Computed values

trisilylamine adsorbed on bare monoclinic ZrO2(-111), coverage 0.75 per nm², reacted: split into SiH3 (on O) and Si2NH6 (on Zr), 1 Si-N bond opened; r²SCAN+rVV10 (remark: not checked against measurements; other products may be lower); reactive adsorption energy relative to the gas-phase molecule (negative = exothermic) -2.47 eV
IrAl (space group Pm-3m), freestanding 0.42 nm thick membrane with (110) surface orientation, made, 2-layer slab; RPBE on rescaled r²SCAN geometries (remark: not checked against measurements); excess energy with respect to bulk at 0 K 0.799 eV/atom; excess energy per unit nominal surface area at 0 K 1.97 J/m^2